Compound, Method, Remark, Result
a-In₁₇.₃Ga₁₃.₅Zn₁₁.₄O₅₇.₇, r²SCAN with HSE06's shift, a learned potential made the glass, n(633 nm) 2.031
a-Si₂₄.₆B₁₆.₄O₂₉.₅N₂₉.₅, r2SCAN, a learned potential made the glass, ε(0) 5.21
a-Si₁₈.₉Ca₁₅.₁P₃.₈O₆₂.₃, r2SCAN, a learned potential made the glass, ε(0) 7.33
a-Si₂₁.₉P₈.₄Al₁.₉O₆₇.₇, r2SCAN, a learned potential made the glass, ε(0) 4.05
"a-SiBC:H (12 at.% Si, 10 at.% B, 46 at.% C and 32 at.% H, 2.359 g/cc)", r2SCAN, a learned potential made the glass, ε(0) 8.38
a-Al₁₇.₂Zn₁₄.₆In₁₁.₂O₅₇.₁, r²SCAN+rVV10, a learned potential made the glass, ρ 5.007 g/cc; Young's modulus E 114 GPa; ⟨CN_cation⟩ 4.67; average nearest-neighbor bond length 1.969 Å; energy of formation -2.32 eV per atom
amorphous germanium-sulfur (34 at.% Ge and 66 at.% S), r²SCAN with HSE06's shift, a learned potential made the glass, n(1550 nm) 2.140
"a-SiC:H (67 at.% Si, 13 at.% C and 20 at.% H, 2.402 g/cc)", r²SCAN+rVV10, a learned potential made the glass, Young's modulus E 115 GPa; average number of nearest neighbors per atom 4.03; average nearest-neighbor bond length 2.230 Å; energy of formation 0.218 eV per atom; mean normal stress (positive in compression) 3.8 GPa
a-In₂₀.₆Zn₁₃.₂Sn₄.₅Ge₂.₉O₅₈.₈, r²SCAN with HSE06's shift, a learned potential made the glass, n(633 nm) 2.079
"amorphous germanium-silicon-tellurium-selenium (30 at.% Ge, 20 at.% Si, 19 at.% Te and 31 at.% Se)", a learned potential, -, ρ 4.216 g/cc; number density 33.35 atoms/nm³; average number of nearest neighbors per atom 3.022
amorphous silicon lanthanum magnesium potassium oxide (Si0.75La0.11Mg0.08K0.06O1.775), r²SCAN with HSE06's shift, a learned potential made the glass, n(633 nm) 1.576
a-Si₁₃.₄B₁₃.₁Y₁₀.₈O₆₂.₇, r2SCAN, a learned potential made the glass, ε(0) 8.50